HSE06 hybrid DFT gives V_O with added F near the a-Al₂O₃/a-InGaZn₄O₇ interface (6.4 Å into the amorphous InGaZn4O7 from interface 1) (remark: one site in one model) a net spin moment (charge state +1) of 0.00 μB, a length of the F atom's shortest bond, to In (charge state +1) of 2.189 Å and an intrinsic atomic orbital (IAO) charge of the F atom (charge state +1) of -0.59 e.
HSE06 hybrid DFT gives a C vacancy near the interface of SiO2 on 4H-SiC(11-20) (3.8 Å into the 4H-SiC from interface 1, at a site bonded to 4 Si) (remark: one site in one model) a net spin moment (charge state +1) of 1 μB, a shortest distance across the vacancy, Si-Si (charge state +1) of 3.01 Å and a largest Hirshfeld spin of one atom, on Si (charge state +1) of 0.20 μB.
HSE06 hybrid DFT predicts that a Si dangling bond back-bonded to three O atoms near the Si(001)/SiO₂ interface, model 4 (3.8 Å into the amorphous SiO2 from interface 1) (remark: one site in one model) has a net spin moment (charge state 0) of 1 μB, a length of the Si atom's shortest bond, to O (charge state 0) of 1.637 Å, an intrinsic atomic orbital (IAO) charge of the Si atom (charge state 0) of 1.40 e and a largest Hirshfeld spin of one atom, on Si (charge state 0) of 0.70 μB.
HSE06 hybrid DFT gives a near-interface As vacancy at Al₂O₃ on cation-terminated In₀.₅Ga₀.₅As(001) (1.9 Å into the In0.5Ga0.5As from interface 2, the lower cation-terminated (001) face of In0.5Ga0.5As against Al2O3, at a site bonded to 2 Ga + 2 In) (remark: one site in one model) a net spin moment (charge state 0) of 1 μB, a shortest distance across the vacancy, Ga-In (charge state 0) of 2.72 Å and a largest Hirshfeld spin of one atom, on In (charge state 0) of 0.37 μB.
HSE06 hybrid DFT gives interstitial O atom in the vicinity of the a-Al₂O₃/a-InGaZnO₄ interface (5.3 Å into the amorphous InGaZnO4 from interface 2, bonded to 1 Ga + 1 O + 1 Zn at charge +2, bonded to 1 Ga + 2 In at charge -2) (remark: one site in one model) a net spin moment (charge state +1) of 1 μB, a length of the O atom's shortest bond, to O (charge state +1) of 1.305 Å, an intrinsic atomic orbital (IAO) charge of the O atom (charge state +1) of -0.20 e and a largest Hirshfeld spin of one atom, on O (charge state +1) of 0.46 μB.
HSE06 hybrid DFT predicts that V_O with added H near the a-SiO₂/a-InGaZnO₄ interface (5.6 Å into the amorphous SiO2 from interface 1) (remark: one site in one model) has a net spin moment (charge state +1) of 0.00 μB, a length of the H atom's shortest bond, to Si (charge state +1) of 1.459 Å and an intrinsic atomic orbital (IAO) charge of the H atom (charge state +1) of -0.15 e.
HSE06 hybrid DFT gives a Si dangling bond (backed by two N and one O) with added OH near the interface of Si2N2O on Si(001) (3.5 Å into the amorphous Si2N2O from interface 1) (remark: one site in one model) a net spin moment (charge state 0) of 0.00 μB.
HSE06 hybrid DFT gives O vacancy with 2 added H atoms near the amorphous HfO₂/amorphous InGaZn₄O₇ interface (0.9 Å into the amorphous InGaZn4O7 from interface 2) (remark: one site in one model) a net spin moment (charge state +1) of 1 μB and a largest Hirshfeld spin of one atom, on In (charge state +1) of 0.26 μB.
HSE06 hybrid DFT predicts that an N vacancy near the interface of pseudomorphic Al₀.₂₅Ga₀.₇₅N on GaN(0001) (1.0 Å into the Al0.25Ga0.75N from interface 1, the Ga face, (0001), of GaN against Al0.25Ga0.75N, at a site bonded to 4 Ga) (remark: one site in one model) has a net spin moment (charge state 0) of 1 μB, a shortest distance across the vacancy, Ga-Ga (charge state 0) of 2.92 Å and a largest Hirshfeld spin of one atom, on Ga (charge state 0) of 0.14 μB.
HSE06 hybrid DFT gives Cr_W + H adatom pair in a suspended 2H-WSe₂ monolayer (remark: the same atoms are lower as another defect; may be a broken-symmetry spin state; such sites, shapes and spins missed their lab check) a net spin moment (charge 0) of 1 μB and a net spin moment (charge -1) of 2 μB.
HSE06 hybrid DFT predicts that a Si dangling bond (backed by three N) with added OH near the interface of Si3N4 on the polar faces of GaN (1.0 Å into the amorphous Si3N4 from interface 2, the N face, (000-1), of GaN against Si3N4) (remark: one site in one model) has a net spin moment (charge state 0) of 0.00 μB.
HSE06 hybrid DFT gives an N vacancy near the interface of a Si₃N₄ layer on the polar faces of Al₀.₂₅Ga₀.₇₅N (3.7 Å into the amorphous Si3N4 from interface 2, the N face, (000-1), of Al0.25Ga0.75N against Si3N4, at a site bonded to 3 Si) (remark: one site in one model) a net spin moment (charge state -1) of 0.00 μB and a shortest distance across the vacancy, Si-Si (charge state -1) of 2.25 Å.